DFT results

- Al7BN8 (space group Cm), Ti interstitial, alloy with an ordered atomic arrangement: HSE06 shortest Ti–N separation, defect charge +4 1.77 angstrom, shortest Ti–B separation, defect charge 0 1.91 angstrom, shortest Ti–B separation, defect charge -2 1.86 angstrom